| formula | symmetry | method | result | experimental value |
|---|---|---|---|---|
| rhombohedral silver hexafluoroarsenate(V) | R-3m | r²SCAN | crystallographic density D_x 4.88 g cm⁻³; formation energy ΔE_cp relative to the most competing phases 7 meV atom⁻¹; E_coh 3.45 eV/atom | - |
| GeAs2Te4 | C2/m | vdW-DF3-opt2 | crystallographic density D_x 6.14 g cm⁻³; formation energy ΔE_cp relative to the most competing phases 21 meV atom⁻¹; DOS(E_F) 0.06 per eV per atom | GeAs2Te4 (trigonal, R-3m): density = 6.26 g/cm³ (X-ray density) |
| Li3OsO4 | C2/c | r²SCAN | crystallographic density D_x 6.36 g cm⁻³; formation energy ΔE_cp relative to the most competing phases 6 meV atom⁻¹; E_coh 4.82 eV/atom | - |
| trigonal Sc₃SeBr₇ | P3m1 | r²SCAN+rVV10 | crystallographic density D_x 4.07 g cm⁻³; formation energy ΔE_cp relative to the most competing phases 19 meV atom⁻¹; E_coh 4.28 eV/atom | - |
| antiperovskite SnCo₃C | Pm-3m | PBEsol | crystallographic density D_x 9.38 g cm⁻³; DOS(E_F) 0.79 per eV per atom | - |
| hexagonal PbHf₅ | P-62m | r²SCAN | crystallographic density D_x 13.58 g cm⁻³; E_coh 5.77 eV/atom; DOS(E_F) 0.93 per eV per atom | - |
| Rb2PdC2 | P-3m1 | r²SCAN+rVV10 | crystallographic density D_x 3.87 g cm⁻³; formation energy ΔE_cp relative to the most competing phases 6 meV atom⁻¹; E_coh 4.32 eV/atom | - |
| trigonal RaP₂F₁₂ | P-3m1 | r²SCAN+rVV10 | crystallographic density D_x 4.15 g cm⁻³; E_coh 4.46 eV/atom | - |
| tetragonal FeNaS₂ | I-42d | PBE | crystallographic density D_x 2.58 g cm⁻³; formation energy ΔE_cp relative to the most competing phases 41 meV atom⁻¹; E_coh 3.74 eV/atom | - |
| monoclinic CuBF₆ | C2/m | r²SCAN | crystallographic density D_x 3.26 g cm⁻³; formation energy ΔE_cp relative to the most competing phases 25 meV atom⁻¹; E_coh 4.22 eV/atom | - |
| Gd3AuO6 | P-1 | PBE | crystallographic density D_x 8.81 g cm⁻³; formation energy ΔE_cp relative to the most competing phases -14 meV atom⁻¹; E_coh 5.95 eV/atom | - |
| rhombohedral Tl₃Ag₃P₂ | R-3m | r²SCAN+rVV10 | crystallographic density D_x 8.73 g cm⁻³; E_coh 2.87 eV/atom; DOS(E_F) 0.065 per eV per atom | - |
| SiH2F2 | P-43m | rev-vdW-DF2 | crystallographic density D_x 1.39 g cm⁻³; formation energy ΔE_cp relative to the most competing phases 29 meV atom⁻¹ | - |
| orthorhombic CoAsTe | Pbca | r²SCAN | crystallographic density D_x 7.96 g cm⁻³; formation energy ΔE_cp relative to the most competing phases 0 meV atom⁻¹; E_coh 3.51 eV/atom | - |
| monoclinic Na₄O₃H₂ | C2/m | r²SCAN+rVV10 | crystallographic density D_x 2.03 g cm⁻³; formation energy ΔE_cp relative to the most competing phases 57 meV atom⁻¹; E_coh 3.36 eV/atom | - |
| hexagonal Cd₃K₂CsAs₃ | P6₃/mcm | r²SCAN+rVV10 | crystallographic density D_x 4.58 g cm⁻³; formation energy ΔE_cp relative to the most competing phases 53 meV atom⁻¹; E_coh 2.26 eV/atom | - |
| hexagonal potassium disulfide | P-62m | r²SCAN+rVV10 | crystallographic density D_x 1.98 g cm⁻³; formation energy ΔE_cp relative to the most competing phases -30 meV atom⁻¹; E_coh 3.12 eV/atom | density = 1.973 g/cm³ |
| orthorhombic IrZrB | Pnma | r²SCAN | crystallographic density D_x 11.86 g cm⁻³; formation energy ΔE_cp relative to the most competing phases 159 meV atom⁻¹; E_coh 7.16 eV/atom; DOS(E_F) 0.38 per eV per atom | - |
| zinc-blende CoO | F-43m | r²SCAN | crystallographic density D_x 5.46 g cm⁻³; formation energy ΔE_cp relative to the most competing phases 75 meV atom⁻¹; E_coh 4.90 eV/atom | CoO (Fm-3m): cohesive energy = 911.8 kJ/mol (298.15 K, atomisation enthalpy at 298 K); CoO (rock salt, Fm-3m): density = 6.438 g/cm³ (299 K, X-ray density) |
| tetragonal TaMgCsO₄ | I-4 | r²SCAN | crystallographic density D_x 4.32 g cm⁻³; formation energy ΔE_cp relative to the most competing phases 55 meV atom⁻¹; E_coh 5.93 eV/atom | - |
| monoclinic ordered K₀.₅Na₀.₅MnO₂ | P2₁/m | r²SCAN+U+rVV10 | crystallographic density D_x 4.08 g cm⁻³; formation energy ΔE_cp relative to the most competing phases 41 meV atom⁻¹ | - |
| tetragonal plutonium oxyfluoride | P4/nmm | r²SCAN | crystallographic density D_x 10.29 g cm⁻³; E_coh 6.14 eV/atom | PuOF (fcc, Fm-3m): density = 9.76 g/cm³ |
| monoclinic cesium tetraiodoaluminate | P2₁/m | r²SCAN+rVV10 | crystallographic density D_x 4.13 g cm⁻³; formation energy ΔE_cp relative to the most competing phases 15 meV atom⁻¹; E_coh 2.89 eV/atom | - |
| monoclinic strontium metaniobate | - | r²SCAN | crystallographic density D_x 5.14 g cm⁻³; formation energy ΔE_cp relative to the most competing phases -32 meV atom⁻¹; E_coh 6.65 eV/atom | density = 5.11 g/cm³ (monoclinic, 298 K) |